free-standing HfO<sub>2</sub> slab (parent phase: monoclinic P21/c, orientation: (001), cation layers: 6), unpassivated
functional: r2SCAN on r2SCAN+rVV10 geometries
remark: not checked against measurements
surface energy γ (mean of both faces): 1.8 J/m²
ΔE<sub>tot</sub> w.r.t. the bulk P21/c phase: 484.7 meV per cation
absolute vacuum-level difference between the two surfaces: 0.00 eV

a free-standing (100) film of 8 cation layers cut from tetragonal (P42/nmc) ZrO2, indexed on a 3.6 × 3.6 × 5.2 Å cell, with 1 × (O replaced by NH) on each face per 37 Å² cell
functional: PBEsol on r2SCAN+rVV10 geometries
remark: not checked against measurements; it may have no barrier to the lower form; only metastable
surface energy γ (mean of both faces, relative to the crystal and free NH3 and H2O at 0 K): 1.9 J/m²
formation energy relative to bulk monoclinic P21/c and gas-phase NH<sub>3</sub> and H<sub>2</sub>O at 0 K: 618.8 meV per cation

free-standing Hf<sub>0.5</sub>Zr<sub>0.5</sub>O<sub>2</sub> slab (parent phase: monoclinic P21/c, orientation: (-111), cation layers: 6), clean (2×1) slab, Hf planes alternating with Zr planes
functional: r2SCAN+rVV10
remark: not checked against measurements
surface energy γ (mean of both faces): 1.4 J/m²
ΔE<sub>tot</sub> w.r.t. the bulk P21/c phase: 326.8 meV per cation
absolute vacuum-level difference between the two surfaces: 0.01 eV

Ni<sub>2</sub>Si (dinickel silicide) (space group Pnma), (001) facet, outer planes as cut: Ni/Ni/Si/Ni at depths of 0.0/0.9/1.2/1.9 Å, axes: 5.0 × 3.7 × 7.0 Å
functional: RPBE//rev-vdW-DF2
remark: not checked against measurements
surface energy γ (at mid-range chemical potentials): 2.2 J/m²

VAl3 (space group I4/mmm), (213) surface, outer planes as cut: Al/Al/V/Al at depths of 0.0/0.4/0.7/1.1 Å, axes: 3.8 × 3.8 × 8.3 Å
functional: rev-vdW-DF2
remark: not checked against measurements
surface energy γ (at mid-range chemical potentials): 1.8 J/m²
surface energy γ (Al-poor limit): 1.8 J/m²
surface energy γ (Al-rich limit): 1.8 J/m²

a free-standing (100) film of 3 cation layers cut from rutile (P42/mnm) SnO2, bare
functional: one-shot HSE06 on r2SCAN+rVV10 orbitals and geometries
remark: not checked against measurements
surface energy γ (mean of both faces): 1.3 J/m²
energy relative to bulk rutile (P42/mnm): 848.7 meV per cation

I41/amd TiO<sub>2</sub> (anatase) as a freestanding (110) slab 8 cation layers thick, unpassivated
functional: r2SCAN on r2SCAN+rVV10 geometries
remark: not checked against measurements
surface energy γ (mean of both faces): 1.3 J/m²
absolute vacuum-level difference between the two surfaces: 0.00 eV

Cu (copper) (space group Fm-3m), (401) facet, miscut from (100), without reconstruction
functional: DFT (PBEsol)
remark: not checked against measurements
surface energy γ: 1.9 J/m²
lab value: Cu (Fm-3m): mean surface energy 1.72 J/m² (solid at melting point)

(110) slab in vacuum with 16 cation layers cleaved from bulk rock-salt ZnO (space group Fm-3m), unpassivated
functional: one-shot HSE06 on r2SCAN+rVV10 orbitals and geometries
remark: not checked against measurements
surface energy γ (mean of both faces): 1.6 J/m²
total energy minus that of bulk wurtzite (B4, P63mc): 419.9 meV per cation
energy of the crystal that it was cut from relative to the bulk wurtzite (P63mc) phase: 256.7 meV per cation

(100) slab in vacuum with 5 cation layers cleaved from bulk rock-salt MgO (space group Fm-3m), unpassivated
functional: HSE06 on r2SCAN+rVV10 geometries
remark: not checked against measurements
surface energy γ (mean of both faces): 1.0 J/m²
energy relative to the bulk rock salt (Fm-3m) phase: 213.6 meV per cation
absolute vacuum-level difference between the two surfaces: 0.00 eV

RhSi (rhodium silicide) (space group Pnma), (011) facet, outer planes as cut: Si2/Si2/Rh2/Rh2 at depths of 0.0/1.1/1.8/2.1 Å, axes: 5.6 × 3.1 × 6.4 Å
functional: RPBE//rev-vdW-DF2
remark: not checked against measurements
surface energy γ (at mid-range chemical potentials): 1.6 J/m²

ScSi (scandium monosilicide) (space group Cmcm), (010) facet, outer planes as cut: Sc/Si/Si/Sc at depths of 0.0/0.6/2.2/2.7 Å, axes: 4.0 × 9.9 × 3.7 Å
functional: RPBE//rev-vdW-DF2
remark: not checked against measurements
surface energy γ: 1.0 J/m²

unsupported 5-cation-layer slab model of the (0001) surface of α-Ga<sub>2</sub>O<sub>3</sub> (corundum, R-3c), bare slab, Miller indices for a 5.0 × 5.0 × 13.4 Å cell
functional: one-shot HSE06 on r2SCAN+rVV10 orbitals and geometries
remark: not checked against measurements
surface energy γ (mean of both faces): 1.1 J/m²
energy relative to the bulk β (C2/m) phase: 360.7 meV per cation
energy of the crystal that it was cut from relative to the bulk β (C2/m) phase: 72.4 meV per cation

NiSi<sub>2</sub> (nickel disilicide) (space group Fm-3m), (111) facet, outer planes as cut: Si/Si/Ni/Si at depths of 0.0/1.6/2.4/3.1 Å
functional: r2SCAN+rVV10//rev-vdW-DF2
remark: not checked against measurements
surface energy γ (at mid-range chemical potentials): 1.9 J/m²

unsupported 12-cation-layer slab model of the (0001) surface of α-Al<sub>2</sub>O<sub>3</sub> (corundum, R-3c), bare slab, Miller indices for a 4.8 × 4.8 × 13.0 Å cell
functional: LDA on r2SCAN+rVV10 geometries
remark: not checked against measurements
surface energy γ (mean of both faces): 2.0 J/m²
energy relative to the bulk α (corundum, R-3c) phase: 205.8 meV per cation
absolute vacuum-level difference between the two surfaces: 0.00 eV

ZrAl<sub>3</sub> (zirconium trialuminide) (space group I4/mmm), (110) facet, outer planes as cut: Al4/Al2Zr2/Al4/Al2Zr2 at depths of 0.0/1.4/2.8/4.3 Å, axes: 4.0 × 4.0 × 17.3 Å
functional: optB88-vdW//rev-vdW-DF2
remark: not checked against measurements
surface energy γ (at mid-range chemical potentials): 1.3 J/m²

Ta (tantalum metal) (space group Im-3m), crystal surface cut parallel to the (7 7 -2) plane, miscut from (110), without reconstruction
functional: LDA on rescaled PBEsol geometries
remark: not checked against measurements
surface energy γ: 2.9 J/m²